Crystal  Case  Functional  Remark  Result
hydroxylated (-111)-oriented monoclinic HfO2 surface with 2.3 × 10¹⁴ terminal and 2.3 × 10¹⁴ bridging OH per cm²  band of the O-H stretch of OH bonded to Hf (one mode per cell) at the reacting site before the step OH* + CF3COOH → O2CCF3* + H2O, cell area 1.3 nm²  r²SCAN+rVV10  -  average length of the stretching bonds 0.961 Å; Cartesian interatomic force constant along the bond 49.7 eV/Å²
Mo(CO)6 adsorbate on a clean InP(110) substrate  not dissociated, surface concentration 0.68E14 cm-2  rev-vdW-DF2//r²SCAN+rVV10  the same calculation in r2SCAN+rVV10 missed its lab check  adsorption energy, negative when adsorption is favourable -0.46 eV
thermal ALD of WSi2 on Si-terminated tetragonal WSi2(112) from WCl5, then SiH4  doses: 10 Pa for 2 s then 100 Pa for 10 s, with 5 s purges  a mean-field microkinetic model on rev-vdW-DF2 (worse than guessing on published processes)  this model missed its lab check; some by-products' volatility is assumed; whether it grows is reversed if a metal atom can join or leave the film with one halogen; saturation is unsure, as dense layers rebuild the surface; no growth of WSi2; that may be false, as this functional puts deposition too far uphill; the amount may depend on the film's assumed reach  net Si loading per cycle at T = 300 °C 0.11 atoms/nm²; net W loading per cycle at T = 300 °C 0.053 atoms/nm²
surface reaction N(CH3)2(ads) + CH3OH(ads) → HN(CH3)2(ads) + CH3O(ads) on W(110)  -  r²SCAN+rVV10//rev-vdW-DF2  not checked against measurements  surface reaction energy ΔE, each adsorbate in its own cell -0.80 eV